Simulation summary

1. NbMoSe4 in P-6m2, no. 187, gap: HSE06, wavelength: 450, period: 100, width: 30, height: 150: r²SCAN, with independent particles film's refractive index n at 450 nm 3.76, film's extinction coefficient k at 450 nm 1.80
2. TaWSe4 in P-6m2, no. 187, gap: HSE06, wavelength: 450, period: 100, width: 30, height: 150: r²SCAN, with independent particles film's refractive index n at 450 nm 3.97, film's extinction coefficient k at 450 nm 1.35